When CsVF3 in Pm-3m is calculated with r2SCAN+U, the occupation n_5p per Cs atom is 5.9, the band center ε_5p − E_VBM of occupied Cs states is -7.98 eV, the occupation n_3d per V atom is 3.4, the band center ε_3d − E_VBM of occupied V states is -0.64 eV, the occupation n_2p per F atom is 5.7 and the band center ε_2p − E_VBM of occupied F states is -5.34 eV. We ran r2SCAN+U on Pu6VO12 in P-1 and found that its magnitude of the V spin magnetic moment with spin-orbit coupling is 1.60 μB and its net spin magnetisation including spin-orbit coupling is 28.08 μB per formula unit.